Calculated properties

We ran GFN1-xTB (tight binding) on CSi₇ in Amm2 (1.5 GPa) and found that its density of states within about 0.2 eV of the Fermi level is 0.138 states/eV per atom.

We ran SCAN on Pd₆Ge₂Si in P6̄ and found that its density of states within about 0.2 eV of the Fermi level is 0.203 states/eV per atom.

We ran DFT (PBE) on CuBiOTe in P4/nmm (under biaxial strain of -0.5% in the (001) plane) and found that its density of states within about 0.2 eV of the Fermi level is 0.092 states/eV per atom, its energy relative to the unstrained cell is 0.460 meV/atom and its mean in-plane stress, positive in tension is -0.594 GPa.

When NbTiMoN₃ (niobium titanium molybdenum nitride) in Amm2 (+1.6% biaxial strain parallel to (001), zero out-of-plane strain) is calculated with LAK, the density of states within about 0.2 eV of the Fermi level is 0.082 states/eV per atom.

We ran revPBE on D022 VPd₃ in I4/mmm (under biaxial strain of +2.4% in the (001) plane) and found that its density of states within about 0.2 eV of the Fermi level is 0.842 states/eV per atom, its mean Fermi velocity is 2.891 10⁵ m/s, its spin polarisation near the Fermi level is 47.92 % and its largest spin moment on one atom is 0.963 μB.

When Sn3SiGe4 in Amm2 is calculated with DFT (PBE), the density of states within about 0.2 eV of the Fermi level is 0.093 states/eV per atom.

We ran revPBE on NiAs-type zirconium monotelluride and found that its density of states within about 0.2 eV of the Fermi level is 0.398 states/eV per atom.

When LaYCo₄P₄ (lanthanum yttrium cobalt phosphide) in C2/m (ferromagnetic configuration) is calculated with LDA (VWN), the density of states within about 0.2 eV of the Fermi level is 0.580 states/eV per atom, the spin polarisation near the Fermi level is -10.27 % and the largest spin moment on one atom is 0.656 μB.

We ran DFT-LDA on W2Ru3 in I4/mmm and found that its density of states within about 0.2 eV of the Fermi level is 0.902 states/eV per atom.

We ran TPSS on MnTe in P63/mmc (+1.2% biaxial strain in the (0001) plane) (remark: doubtful) and found that its density of states within about 0.2 eV of the Fermi level is 0.242 states/eV per atom.

We ran DFT (PBE) on NbWO₅ (niobium tungsten oxide) in I4mm and found that its density of states within about 0.2 eV of the Fermi level is 0.271 states/eV per atom.

When the Ir-Cu-Al compound IrCuAl₆ in P6̄m2 (2.5 GPa) is calculated with DFT (r2SCAN), the density of states within about 0.2 eV of the Fermi level is 0.296 states/eV per atom.

We ran r²SCAN+rVV10 on NbTiSe₃Te in P3m1 (under biaxial strain of -0.75% in the (0001) plane) (remark: doubtful: the average over energy may be far from the value at the Fermi level itself, and can even change the other way) and found that its density of states within about 0.2 eV of the Fermi level is 0.730 states/eV per atom.

We ran PBEsol+SOC on TiWN₂ (titanium tungsten nitride) in P6̄m2 (under biaxial strain of -1% in the (0001) plane) (remark: doubtful: the average over energy may be far from the value at the Fermi level itself, and can even change the other way) and found that its density of states within about 0.2 eV of the Fermi level is 0.449 states/eV per atom.

We ran DFT (PBE) on NiPtAsI in P3m1 (on the lattice of PdPtAsI) and found that its density of states within about 0.2 eV of the Fermi level is 0.733 states/eV per atom and its mean Fermi velocity is 2.799 10⁵ m/s.

We ran DFT (PBEsol) on TiNbO₄ (titanium niobium oxide) in Cmmm (+3% biaxial strain parallel to (001), zero out-of-plane strain) and found that its density of states within about 0.2 eV of the Fermi level is 0.565 states/eV per atom, its energy relative to the unstrained cell is 29.38 meV/atom and its mean in-plane stress, positive in tension is 13.13 GPa.

When molybdenum dioxide in P4₂/mnm (fixed VO₂ cell) is calculated with TPSS, the density of states within about 0.2 eV of the Fermi level is 0.414 states/eV per atom.

We ran DFT (PBE) on In₂MgHfSe₄ (indium magnesium hafnium selenide) in P3̄m1 and found that its density of states within about 0.2 eV of the Fermi level is 0.461 states/eV per atom.

When nickel(II) sulfide in P6₃/mmc (fixed NiSe cell) is calculated with DFT (r2SCAN) (remark: doubtful), the density of states within about 0.2 eV of the Fermi level is 0.797 states/eV per atom.

We ran DFT (PBEsol) on ordered CdS₀.₅Se₀.₅ in P4/mmm (4 GPa) and found that its density of states within about 0.2 eV of the Fermi level is 0.116 states/eV per atom.

When rock-salt lanthanum bismuthide (fixed LaSb cell) is calculated with DFT (PBE), the density of states within about 0.2 eV of the Fermi level is 0.150 states/eV per atom, the mean Fermi velocity is 5.350 10⁵ m/s, the shear modulus (Hill average) is 29.88 GPa, the Young's modulus (Hill average) is 76.85 GPa, the elastic constant C11 is 148.5 GPa and the elastic constant C12 is 15.56 GPa.

We ran WC on the Ni-Cu-Al compound NiCuAl₂ in P2/m (under biaxial strain of -0.5% in the (001) plane) and found that its density of states within about 0.2 eV of the Fermi level is 0.357 states/eV per atom and its mean Fermi velocity is 6.755 10⁵ m/s.

We ran PBE+D3 on CuGa2SiN4 in P-6m2 and found that its density of states within about 0.2 eV of the Fermi level is 0.170 states/eV per atom.

We ran PBE+D3(BJ) on AgGaSeTe in R3m and found that its density of states within about 0.2 eV of the Fermi level is 0.634 states/eV per atom and its mean Fermi velocity is 4.943 10⁵ m/s.

When Ni2GeSi in P21/m (at 2.5 GPa) is calculated with DFT (PBE), the density of states within about 0.2 eV of the Fermi level is 0.283 states/eV per atom.

When InAlNSb in R3m is calculated with DFT (r2SCAN), the density of states within about 0.2 eV of the Fermi level is 0.168 states/eV per atom.

We ran DFT (PBEsol) on the Ru-Ni-Bi compound RuNiBi₂ in P3̄m1 (under biaxial strain of -0.8% in the (0001) plane) and found that its density of states within about 0.2 eV of the Fermi level is 0.698 states/eV per atom.

We ran DFT-LDA on Hf₂NbMoN₄ (hafnium niobium molybdenum nitride) in P3m1 (under biaxial strain of -1.6% in the (0001) plane) and found that its density of states within about 0.2 eV of the Fermi level is 0.427 states/eV per atom.

When the Ru-Ni compound RuNi in P4/mmm (ε_[100] = +3%, uniaxial) is calculated with WC, the density of states within about 0.2 eV of the Fermi level is 1.343 states/eV per atom and the mean Fermi velocity is 3.830 10⁵ m/s.

We ran RPBE on AuCu₃As₂ (gold copper arsenide) in P4̄m2 and found that its density of states within about 0.2 eV of the Fermi level is 0.343 states/eV per atom.

We ran PBE+SOC on the Ta-Nb-Mo compound TaNbMo₃ in R3m and found that its density of states within about 0.2 eV of the Fermi level is 0.543 states/eV per atom.

When PtPdSi₂ (platinum palladium silicide) in Pmn2₁ (under biaxial strain of -3% in the (001) plane) is calculated with DFT (PBEsol), the density of states within about 0.2 eV of the Fermi level is 0.258 states/eV per atom.